Calculated properties

crystal	space group	system	method	remark	ionization energy [eV]
Ga5P2As3	Imm2	(100) surface, 5.9 Å film	DFT-r2SCAN	-	5.41
InGaSe$_2$	#160	2D sheet, 2 ML	DFT-PBEsol	doubtful	5.77